| compound | space group | method | theoretical bandgap energy [eV] |
|---|---|---|---|
| zinc tungsten oxide Zn3WO6 | No. 121 | DFT-HSE06 | 3.57 |
| Zn2GaSbN4 | No. 33 | DFT-HSE06 | 1.91 |